Compound, Space group, Case, Functional, Remark, Result, experiment
HfGeSiN₄, I2₁2₁2₁, -, DFT (PBEsol), -, hole eff. mass (directional harmonic avg.) 1.051 m_0, -
WReS3Se, P3m1, -, rVV10, -, formation energy per atom -0.53 eV per atom, -
LaV2BiO6, R32, -, DFT (PBEsol), -, net magnetic moment μ 0.39 μ_B/atom, -
ordered Mg₀.₅Zn₀.₅S₀.₅Se₀.₅, P3m1, -, DFT (PBE), -, atomic volume 23.3 Å^3/atom, -
CaAl2HfO6, P4/mmm, -, r2SCAN+rVV10, -, hole eff. mass (directional harmonic avg.) 0.821 m_0; G_Hill 152.1 GPa; Hill Young's modulus EH 372.0 GPa; C11 421.1 GPa; C12 133.7 GPa, -
PVSe₄, P6̄m2, -, PET-OMat-S (machine-learned potential), doubtful: it includes the strain energy of another functional's geometry, formation energy per atom -0.16 eV per atom, -
TiSi, Fm3̄m, -, SCAN, -, D(E) averaged from about 0.2 eV below to about 0.2 eV above EF 0.244 states/eV per atom; mean Fermi velocity ⟨vF⟩ 3.707 10⁵ m/s, -
SrPbTi₂O₆, P4/mmm, "ε_biax = +1% in the (001) plane, all other strains zero", DFT (r2SCAN), -, ΔE vs. the undeformed cell 2.946 meV/atom; ⟨σ∥⟩ (tension positive) 4.269 GPa, -
BiSbTe₄, P6̄m2, -, DFT (PBE), doubtful: it includes the strain energy of another functional's geometry, formation energy per atom 0.10 eV per atom, -
Eu₆Ag₆As₁₇, I4̄3m, -, PBE+U, -, net magnetic moment μ 1.45 μ_B/atom, -
rocksalt RbCl, Fm3̄m, -, hybrid DFT (HSE06), -, theoretical smallest valence-to-conduction band gap at the same k-point 6.179 eV, band gap = 8.3 eV
Li₂SbOF₅, P3₁, -, DFT (PBE), -, electron effective mass 0.86 m_0, -
Hf₅TiN₆, P4/mmm, -, MACE-MPA-0 (machine-learned potential), -, atomic volume 11.4 Å^3/atom, -
Mn₂Ni₄CdSi, R3̄m, -, DFT (PBEsol), -, D(E) averaged from about 0.2 eV below to about 0.2 eV above EF 0.629 states/eV per atom; spin polarization ratio near the Fermi energy -17.77 %; highest spin moment of any atom 3.206 μB, -
ordered ZnGa₀.₅In₁.₅O₄, Cm, -, SevenNet-l3i5 (machine-learned potential), -, atomic volume 12.8 Å^3/atom, -
SnMgO2, P21/m, -1% biaxial strain in the (001) plane, PBE+D3(BJ), -, electron effective mass 0.62 m_0, -
B5P3As2, Imm2, -, PBE0@PBE, -, theoretical energy gap 2.43 eV, -
ordered Ba₀.₅Sr₀.₅ZrO₃, Amm2, -0.75% [010] uniaxial strain, DFT (PBEsol), -, longest Sr bond length in the first coordination shell 3.214 angstrom; mean strain normal to the load axis 0.212 %, -
B4P2AsSb, Pmm2, "+2% uniaxial strain along [001], other dimensions held", MACE-MPA-0 (machine-learned potential), -, lowest zone-center optical phonon frequency (negative if imaginary) 104.2 cm-1, -
BaPb₂Sn₃O₉, P4/mmm, -, DFT (PBE), doubtful, hole eff. mass (directional harmonic avg.) 1.345 m_0, -
InSc₅N₅Sb, P3m1, -, rVV10, -, D(E) averaged from about 0.4 eV below to about 0.4 eV above EF 0.179 states/eV per atom; G_Hill 34.82 GPa; Hill Young's modulus EH 94.37 GPa; C11 156.0 GPa; C12 88.64 GPa; C13 86.05 GPa, -
SnS2, -, sheet, DFT (PBEsol), -, IP 6.73 eV, -
ordered In₀.₂₅Ga₀.₇₅Se, P3m1, -, PET-MAD-S 1.6+D3(BJ) (machine-learned potential), -, G_Hill 18.75 GPa; Hill Young's modulus EH 47.10 GPa; C11 90.11 GPa; C12 25.70 GPa; C13 11.26 GPa; C33 40.18 GPa, -
SrCoOTe, Cmcm, -, hybrid DFT (HSE06), -, net magnetic moment μ 0.18 μ_B/atom, -
VNbC₂, P6̄m2, -, SCAN, -, D(E) averaged from about 0.2 eV below to about 0.2 eV above EF 0.511 states/eV per atom; mean Fermi velocity ⟨vF⟩ 3.408 10⁵ m/s; spin polarization ratio near the Fermi energy 13.07 %; highest spin moment of any atom 0.834 μB, -
ordered PbS₀.₂₅Se₀.₂₅Te₀.₅, Pmm2, biaxially strained by -1.6% in the (010) plane, DFT (r2SCAN), -, longest Se bond length in the first coordination shell 3.191 angstrom, -
Ba₂PbSnO₆, P4/mmm, -, DFT (r2SCAN), doubtful: it includes the strain energy of another functional's geometry, formation energy per atom -2.19 eV per atom, -
GeSi5N8, I-4, "+3% biaxial strain in the (001) plane, other dimensions held", SevenNet-l3i5 (machine-learned potential), -, ΔE vs. the undeformed cell 28.46 meV/atom; ⟨σ∥⟩ (tension positive) 14.38 GPa, -
WSTe, -, atomically thin sheet, PW91+SOC, doubtful, IP 4.30 eV, -
Sc₂CS, P3m1, -, DFT (PBE), -, electron effective mass 1.22 m_0, -
Sc2InN3, P-3m1, -, TPSS, -, hole eff. mass (directional harmonic avg.) 0.408 m_0, -
BaAlSiH, P3m1, biaxially strained by +3% in the (101̄0) plane, PBEsol+D3(BJ), -, atomic volume 20.5 Å^3/atom, -